First-principles data

polar orthorhombic (Pca21) Hf0.5Zr0.5O2 with Te on 3.12% of the cation sites, stress-free, one quasi-random Zr16Hf15TeO64 cell, lowest unconstrained path found for polarization reversal in 32 formula units by GGA-PBEsol (remark: not checked against measurements) => activation barrier for ferroelectric switching 56.7 meV per formula unit
polar orthorhombic (Pca21) ZrO2 with Al on 6.25% of the cation sites and compensating vacancies on 1.56% of the O sites, (001) layer, +1% biaxial strain, one quasi-random Zr30Al2O63 structure, lowest polarization-inversion path found with no constraint on the path, 32 formula units by r²SCAN (remark: not checked against measurements; the path passes a structure below both polar states) => activation barrier for ferroelectric switching 11.1 meV per formula unit
Si-substituted wurtzite GaN (cation-site fraction 18.8%) with compensating cation vacancies (cation-site fraction 6.25%), zero external stress, single Ga36Si9N48 SQS cell, lowest-lying free (unconstrained) switching path found, 48-f.u. cell by GGA-PBEsol (remark: not checked against measurements) => activation barrier for ferroelectric switching 87.2 meV per formula unit
polar orthorhombic (Pca21) ZrO2 with Ge on 6.25% of the cation sites, (111) film at +2% biaxial strain, one quasi-random Zr30Ge2O64 cell, lowest unconstrained path found for polarization reversal in 32 formula units by LDA (remark: not checked against measurements; the polar phase is strongly distorted; the path passes a structure below both polar states) => activation barrier for ferroelectric switching 2.5 meV per formula unit
wurtzite GaN with Zn on 16.7% of the cation sites and Hf on 16.7% of the cation sites, stress-free, one quasi-random Ga32Zn8Hf8N48 cell, lowest unconstrained path found for polarization reversal in 48 formula units by LDA (remark: not checked against measurements) => activation barrier for ferroelectric switching 87.9 meV per formula unit
polar orthorhombic (Pca21) Hf0.5Zr0.5O2 with Ti on 3.12% of the cation sites, stress-free, one quasi-random Zr16Hf15TiO64 cell, uniform polarization reversal with oxygen crossing the cation planes, through Pbcm by r²SCAN+rVV10 (remark: not checked against measurements) => activation barrier for ferroelectric switching 140.4 meV per formula unit, energy difference between the reversed and initial states at fixed dopant positions 0.1 meV per formula unit, half the switched polarization along c 67.7 μC/cm2
polar orthorhombic (Pca21) HfO2 with Mg on 3.12% of the cation sites and compensating vacancies on 1.56% of the O sites, biaxially strained (-2%) (001) film, single Hf31MgO63 SQS, coherent polarization reversal by exchange of the polar and nonpolar spacer layers by LDA (remark: not checked against measurements) => activation barrier for ferroelectric switching 75.4 meV per formula unit, energy difference between the reversed and initial states at fixed dopant positions 27.0 meV per formula unit, half the switched polarization along c 58.5 μC/cm2
wz-GaN with a cation-site Sc concentration of 25%, (0001) epitaxial film, biaxial strain of -1%, alloy modelled by one Ga36Sc12N48 SQS, spatially uniform P reversal passing through hexagonal BN-like layers by r²SCAN (remark: not checked against measurements) => activation barrier for ferroelectric switching 440.7 meV per formula unit, energy difference between the reversed and initial states at fixed dopant positions 1.9 meV per formula unit
polar Pca2₁ ZrO2 with cation-site Ta and anion-site N fractions of 3.12% and 1.56% respectively, σ = 0, Zr31TaO63N SQS (one configuration), homogeneous P reversal through P4_2/nmc by HSE06 on r²SCAN+rVV10 geometries (remark: not checked against measurements) => activation barrier for ferroelectric switching 41.6 meV per formula unit
Mg/Mo co-substituted wurtzite AlN with cation-site fractions of 25% Mg and 8.33% Mo, zero external stress, single Al32Mg12Mo4N48 SQS cell, concerted ferroelectric switching via layered hexagonal geometry by r²SCAN+rVV10 (remark: not checked against measurements; an electronic state is unsure; a structure wasn't relaxed in its final electronic state; sensitive to the k-mesh or electronic state) => activation barrier for ferroelectric switching 101.3 meV per formula unit, energy difference between the reversed and initial states at fixed dopant positions 23.5 meV per formula unit
polar orthorhombic (Pca21) ZrO2 with Zn on 6.25% of the cation sites and compensating vacancies on 3.12% of the O sites, stress-free, one quasi-random Zr30Zn2O62 cell, uniform polarization reversal with oxygen crossing the cation planes, through Pbcm by r²SCAN (remark: not checked against measurements; includes an atom's hop to another site) => activation barrier for ferroelectric switching 141.4 meV per formula unit, energy difference between the reversed and initial states at fixed dopant positions 24.7 meV per formula unit, half the switched polarization along c 73.0 μC/cm2
Ce-substituted Pca2₁ ZrO2, 6.25% of cation sites, σ = 0, Zr30Ce2O64 SQS (one configuration), homogeneous P reversal through P4_2/nmc by LDA (remark: not checked against measurements) => activation barrier for ferroelectric switching 27.9 meV per formula unit, energy difference between the reversed and initial states at fixed dopant positions 2.6 meV per formula unit, half the switched polarization along c 53.2 μC/cm2
polar orthorhombic (Pca21) Hf0.5Zr0.5O2 with Mg on 3.12% of the cation sites and compensating vacancies on 1.56% of the O sites, (001) layer, 0% biaxial strain, one quasi-random Zr16Hf15MgO63 structure, lowest polarization-inversion path found with no constraint on the path, 32 formula units by LDA (remark: not checked against measurements; the path passes a structure below both polar states) => activation barrier for ferroelectric switching 32.5 meV per formula unit
polar orthorhombic (Pca2_1) HfO2, Mo on 6.25% of cation sites, compensating cation vacancies on 3.12% of cation sites, σ = 0, Hf29Mo2O64 SQS (one configuration), homogeneous P reversal through P4_2/nmc by GGA-PBEsol (remark: not checked against measurements; the tetragonal structure is distorted) => activation barrier for ferroelectric switching 61.2 meV per formula unit, energy difference between the reversed and initial states at fixed dopant positions 4.3 meV per formula unit, half the switched polarization along c 54.4 μC/cm2
polar orthorhombic (Pca21) Hf0.5Zr0.5O2 with Cr on 6.25% of the cation sites and compensating vacancies on 1.56% of the O sites, zero external stress, single Hf15Zr15Cr2O63 SQS cell, lowest-lying free (unconstrained) switching path found, 32-f.u. cell by r²SCAN (remark: not checked against measurements; the saddle is unconfirmed) => activation barrier for ferroelectric switching 38.8 meV per formula unit
polar orthorhombic (Pca21) HfO2 with Gd on 6.25% of the cation sites and compensating vacancies on 1.56% of the O sites, stress-free, one quasi-random Hf30Gd2O63 cell, uniform polarization reversal with oxygen crossing the cation planes, through Pbcm by HSE06 on r²SCAN+rVV10 geometries (remark: not checked against measurements) => activation barrier for ferroelectric switching 187.8 meV per formula unit